{"formula": "SrCaSn", "sg": "Pnma", "case": "temperature: 300, doping: 18", "xc": "a constant relaxation time in r2SCAN with spin-orbit coupling", "n-type Seebeck coefficient S at 10¹⁸ cm⁻³ and 300 K (CRTA) [uV/K]": -365, "p-type Seebeck coefficient S at 10¹⁸ cm⁻³ and 300 K (CRTA) [uV/K]": 475}